LDA gives Re3S2Se2Te2 in No. 156 (remark: doubtful: it includes the strain energy of another functional's geometry) an enthalpy of formation of -0.09 eV per atom.

SevenNet-0 (machine-learned potential) gives NiCeSi in No. 194 an enthalpy of formation of -0.76 eV per atom.

optPBE-vdW predicts that Lu4AgLi3S8 in No. 164 has an enthalpy of formation of -1.83 eV per atom.

LAK gives SrAgCl6 in R-3m (remark: doubtful: it includes the strain energy of another functional's geometry) an enthalpy of formation of -1.19 eV per atom.

rev-vdW-DF2 predicts that GaSr2Se4 in No. 14 (remark: doubtful: it includes the strain energy of another functional's geometry) has an enthalpy of formation of -1.41 eV per atom.

PBEsol gives Ga2Ag6Ca in No. 123 an enthalpy of formation of -0.18 eV per atom.

PBEsol gives ScSiGe in No. 63 an enthalpy of formation of -0.52 eV per atom.

rev-vdW-DF2 gives AlSBr in No. 12 an enthalpy of formation of -1.29 eV per atom.

WC gives MgTe2O5 in No. 15 (remark: doubtful: it includes the strain energy of another functional's geometry) an enthalpy of formation of -1.55 eV per atom.

MACE-MPA-0 (machine-learned potential) gives Ga2PbIr2 in No. 194 an enthalpy of formation of -0.13 eV per atom.

RPA@r2SCAN gives AuSnSb in F-43m an enthalpy of formation of 0.05 eV per atom.

LDA predicts that Zn3IrTa4 in No. 47 (remark: doubtful: it includes the strain energy of another functional's geometry) has an enthalpy of formation of -0.15 eV per atom.

MACE-MPA-0 (machine-learned potential) predicts that VMnFeMg in F-43m has an enthalpy of formation of 0.14 eV per atom.

PET-OMAD-S (machine-learned potential) gives MgZr6Al in Cmmm (Cmmm order) an enthalpy of formation of -0.15 eV per atom.

r2SCAN+rVV10 gives VW3Te8 in No. 187 (remark: doubtful: it includes the strain energy of another functional's geometry) an enthalpy of formation of -0.15 eV per atom.

SevenNet-0 (machine-learned potential) gives Ni2HfSb in No. 225 an enthalpy of formation of -0.40 eV per atom.

PBEsol predicts that Zn3Al3Si2TaO14 in No. 150 has an enthalpy of formation of -2.48 eV per atom.

HSE06 gives SnAg2MgS4 in No. 121 (remark: doubtful: it includes the strain energy of another functional's geometry) an enthalpy of formation of -0.63 eV per atom.

PBEsol gives BiInCu2Ni2 in No. 187 an enthalpy of formation of 0.10 eV per atom.

r²SCAN gives La3Al15Ge5O37 in Cc (remark: doubtful: the cell isn't fully relaxed) an enthalpy of formation of -2.89 eV per atom.

r²SCAN predicts that ordered AlP0.4As0.2Sb0.4 in No. 1 has an enthalpy of formation of -0.49 eV per atom.

r²SCAN predicts that Hg4Cd3S3Se4 in No. 160 has an enthalpy of formation of -0.32 eV per atom.

LAK gives SnSi5N8 in Pm (remark: doubtful: it includes the strain energy of another functional's geometry) an enthalpy of formation of -0.93 eV per atom.

PET-OMat-S (machine-learned potential) predicts that Ag6La2Ca in No. 191 has an enthalpy of formation of -0.30 eV per atom.